BaPbZr2O6 (R3) / TM (remark: doubtful: it includes the strain energy of another functional's geometry) / mixing enthalpy with respect to R-3 PbZrO3 and R-3 BaZrO3: -8.890 meV/atom